DFT results

Li on Zn's site in rock-salt ZnO (space group Fm-3m) was studied in r2SCAN, against HSE06's band edges (remark: with a trapped carrier that spread in a larger cell), where its depth of the deepest CTL from the closest band edge equals 0.16 eV and its acceptor level position above Ev equals 0.16 eV.
Within r2SCAN+rVV10, against HSE06's band edges, a H interstitial defect in CsTbS2 (space group R-3m) (remark: 4f levels left out) is found to have a depth of the deepest CTL from the closest band edge of 0.98 eV, a donor level below the CBM of 0.98 eV and an acceptor level position above Ev of 2.01 eV.